Crystal & Space group & System & Functional & Remark & Electron affinity [eV] \\
\hline
platinum disulfide & P6$_3$mc & 2D sheet, 2 layers & DFT (LDA) & doubtful & 5.01 \\
SnGe5 & P21/m & (001) surface, 10.1 Å film, hydrogen-capped & r2SCAN+rVV10 & - & 4.28 \\
Ca2TeCl2 & P-3m1 & (11-20) surface, 9.0 Å film & DFT (LDA) & - & 2.37 \\
Ag$_2$SrGeS$_4$ & I222 & (001) surface, 7.6 Å film & DFT-PBEsol & - & 3.78 \\